formula; symmetry; system; method; remark; average outward displacement of the defect's nearest neighbors [Å]; largest displacement magnitude among host-lattice atoms [Å]
NaLi2BiBr6; R3, No. 146; neutral bismuth on the lithium site (site 1 of 2), 40-atom cell; DFT-r2SCAN; -; 0.236; 1.065
ordered ZnSe0.125Te0.875; P3m1, No. 156; neutral vacancy on the zinc sublattice (site 3 of 8), 48-atom cell; DFT-r2SCAN; -; -0.102; 0.124
In2S3; Fddd; neutral In vacancy (site 1 of 2), 40-atom cell; DFT-r2SCAN; -; -0.061; 0.268
ordered In0.25Ga0.75Sb; R3m, No. 160; neutral indium on the gallium site (site 6 of 6), 48-atom cell; DFT-PBEsol; -; 0.129; 0.162
HfTi7C2N2; Pmm2, No. 25; neutral vacancy on the carbon sublattice (site 1 of 2), 36-atom cell; DFT-r2SCAN; -; 0.015; 0.028
MgSe2; R-3m, No. 166; neutral selenium on the magnesium site, 24-atom cell; DFT-r2SCAN; doubtful: the cell's symmetry or starting geometry may have kept it from a lower structure; 0.087; 0.091
Nb2MoCrN4; Pm, No. 6; neutral vacancy on the nitrogen sublattice (next to 3 Cr and 3 Nb), 32-atom cell; DFT-r2SCAN; -; 0.021; 0.079
Sc2MnTeO8; Cmmm, No. 65; neutral manganese on the scandium site, 24-atom cell; DFT-r2SCAN; -; -0.083; 0.130
FeCo5Al6; Cmmm, No. 65; neutral iron on the aluminum site (next to 6 Co and 2 Fe), 36-atom cell; DFT-PBEsol; -; -0.021; 0.039
Ni2CuIn; I-4m2; neutral In vacancy, 32-atom cell; DFT-r2SCAN; -; -0.117; 0.221
VF3; Pm-3m; neutral V vacancy, 32-atom cell; DFT-r2SCAN; -; 0.192; 0.192
Ba2Au3Sn4Ge; P-4m2, No. 115; neutral vacancy on the gold sublattice (4-fold site), 30-atom cell; DFT-r2SCAN; -; 0.056; 0.161
Sc8P3S4; C2/m; neutral Sc vacancy (next to 1 P and 4 S), 30-atom cell; DFT-r2SCAN; -; 0.018; 0.083
Sc5AsSe4; Immm, No. 71; neutral arsenic on the selenium site (site 1 of 2), 30-atom cell; DFT-r2SCAN; -; -0.067; 0.088
LaRh2P2; P3221, No. 154; neutral lanthanum on the rhodium site (site 2 of 2), 30-atom cell; DFT-r2SCAN; -; 0.220; 0.659
Cd8S7Se; P3m1; neutral Se-on-S antisite (site 1 of 7), 48-atom cell; DFT-r2SCAN; -; 0.087; 0.093
YPd5Sn; P4/mmm; neutral Pd-on-Sn antisite, 28-atom cell; DFT-r2SCAN; -; -0.001; 0.010
Ti4C3O; Cmmm; neutral C vacancy (site 1 of 2), 32-atom cell; DFT-r2SCAN; -; 0.109; 0.123
Ta2Pd9Zn; P4/mmm, No. 123; neutral palladium on the tantalum site, 24-atom cell; DFT-r2SCAN; -; 0.026; 0.097
MgCdZn6O8; P3m1, No. 156; neutral magnesium on the zinc site (site 1 of 2), 32-atom cell; DFT-r2SCAN; -; -0.009; 0.023
ordered Hf0.5Ti0.5Te2; P-3m1, No. 164; neutral vacancy on the tellurium sublattice (site 1 of 4), 36-atom cell; r2SCAN+D3(BJ); -; 0.343; 0.373
TiCu2Al3; Pm, No. 6; neutral vacancy on the copper sublattice (11-fold site), 24-atom cell; DFT-r2SCAN; -; -0.017; 0.101
Cd2Hg2STe3; P1, No. 1; neutral vacancy on the mercury sublattice (next to 2 S and 2 Te), 32-atom cell; DFT-PBEsol; -; -0.121; 0.389
lanthanum yttrium oxide; P-6m2, No. 187; neutral vacancy on the yttrium sublattice, 30-atom cell; DFT-r2SCAN; -; 0.216; 0.268
RbZnI3; C2/m, No. 12; neutral vacancy on the rubidium sublattice, 30-atom cell; DFT-r2SCAN; -; 0.066; 0.546
ScCoZn; P31m, No. 157; neutral cobalt on the zinc site, 27-atom cell; DFT-PBEsol; -; -0.162; 0.243
In3AlAs2Sb2; Pmm2, No. 25; neutral vacancy on the arsenic sublattice (next to 2 Al and 2 In), 32-atom cell; DFT-r2SCAN; -; -0.023; 0.552
W3MoSi2C6; P3m1, No. 156; neutral vacancy on the silicon sublattice (site 1 of 2), 48-atom cell; DFT-r2SCAN; -; 0.232; 0.254
HfTa4VC4; P2/m, No. 10; neutral vacancy on the carbon sublattice (next to 2 Hf, 3 Ta and 1 V), 30-atom cell; DFT-r2SCAN; -; 0.043; 0.154
Zr6B2CS3; P-1, No. 2; neutral vacancy on the sulfur sublattice (site 1 of 2), 36-atom cell; DFT-r2SCAN; -; 0.015; 0.046
W2Ru3Ir3; Pm, No. 6; neutral vacancy on the iridium sublattice (site 2 of 3), 32-atom cell; DFT-r2SCAN; -; -0.023; 0.048
Ta7Ir; Pm-3, No. 200; neutral iridium on the tantalum site (12-fold site), 32-atom cell; DFT-r2SCAN; -; -0.022; 0.029